{"formula": "SrPdF6", "sg": "#166", "xc": "DFT-PBEsol", "remark": "doubtful: two programs disagree under PBEsol", "wavenumber of the lowest-lying optical phonon at the Brillouin zone centre (negative if imaginary) [cm⁻¹]": -53.52}
{"formula": "ZrTi2N3", "sg": "#123", "xc": "PET-OMat-S (machine-learned potential)", "wavenumber of the lowest-lying optical phonon at the Brillouin zone centre (negative if imaginary) [cm⁻¹]": 101.9}
{"formula": "ordered SnS0.6Se0.4", "sg": "#71", "xc": "DFT-PBEsol", "wavenumber of the lowest-lying optical phonon at the Brillouin zone centre (negative if imaginary) [cm⁻¹]": -41.02}
{"formula": "Li2NaInI4", "sg": "P2/m", "xc": "DFT-PBEsol", "wavenumber of the lowest-lying optical phonon at the Brillouin zone centre (negative if imaginary) [cm⁻¹]": 37.73, "direction-averaged optical dielectric constant": 4.955, "polarization-averaged long-wavelength refractive index": 2.226}
{"formula": "CdZn3S3Te", "sg": "#156", "case": "at 2 GPa", "xc": "Stillinger-Weber (force field)", "wavenumber of the lowest-lying optical phonon at the Brillouin zone centre (negative if imaginary) [cm⁻¹]": 58.41}
{"formula": "NiPt5Fe2", "sg": "#139", "case": "(001) plane strained biaxially by -1.2%", "xc": "MACE-MPA-0 (machine-learned potential)", "wavenumber of the lowest-lying optical phonon at the Brillouin zone centre (negative if imaginary) [cm⁻¹]": 63.91}
{"formula": "CrGa2O4", "sg": "#164", "xc": "r2SCAN+rVV10", "wavenumber of the lowest-lying optical phonon at the Brillouin zone centre (negative if imaginary) [cm⁻¹]": 50.58}
{"formula": "ordered CdS0.2Te0.8", "sg": "#160", "xc": "DFT-PBEsol", "wavenumber of the lowest-lying optical phonon at the Brillouin zone centre (negative if imaginary) [cm⁻¹]": 20.95, "orientation-averaged phonon thermal conductivity at 300 K [W m⁻¹ K⁻¹]": 3.526, "phonon thermal conductivity perpendicular to the c-axis at 300 K [W m⁻¹ K⁻¹]": 3.611, "average lattice thermal conductivity of the isotopically pure crystal at 300 K [W m⁻¹ K⁻¹]": 3.567}
{"formula": "PdSb2", "sg": "Pnnm", "case": "-2.4% uniaxial strain along [010]", "xc": "PET-OMAD-S (machine-learned potential)", "wavenumber of the lowest-lying optical phonon at the Brillouin zone centre (negative if imaginary) [cm⁻¹]": 66.88}
{"formula": "GeSi2C3", "sg": "P3m1", "xc": "DFT-PBEsol", "wavenumber of the lowest-lying optical phonon at the Brillouin zone centre (negative if imaginary) [cm⁻¹]": 112.9, "direction-averaged optical dielectric constant": 7.444, "polarization-averaged long-wavelength refractive index": 2.728, "birefringence n∥ − n⊥ relative to the optic axis": 0.056}
{"formula": "Y4BiP2Se", "sg": "P2/m", "xc": "DFT-PBEsol", "wavenumber of the lowest-lying optical phonon at the Brillouin zone centre (negative if imaginary) [cm⁻¹]": 81.56}
{"formula": "Sc2InAlN4", "sg": "Pm", "xc": "PBE0", "wavenumber of the lowest-lying optical phonon at the Brillouin zone centre (negative if imaginary) [cm⁻¹]": 121.7}
{"formula": "SnTaNbO6", "sg": "#8", "xc": "hybrid DFT (HSE06)", "wavenumber of the lowest-lying optical phonon at the Brillouin zone centre (negative if imaginary) [cm⁻¹]": -59.99}
{"formula": "AcCuSO6", "sg": "#149", "xc": "DFT (r2SCAN)", "wavenumber of the lowest-lying optical phonon at the Brillouin zone centre (negative if imaginary) [cm⁻¹]": 110.1}
{"formula": "CoNiAg4", "sg": "#123", "xc": "DFT-PBEsol", "wavenumber of the lowest-lying optical phonon at the Brillouin zone centre (negative if imaginary) [cm⁻¹]": 63.74}
{"formula": "ordered Ba0.5Sr1.5Zn", "sg": "#99", "case": "+2% strain along [001], no Poisson relaxation", "xc": "DFT (r2SCAN)", "wavenumber of the lowest-lying optical phonon at the Brillouin zone centre (negative if imaginary) [cm⁻¹]": 28.05}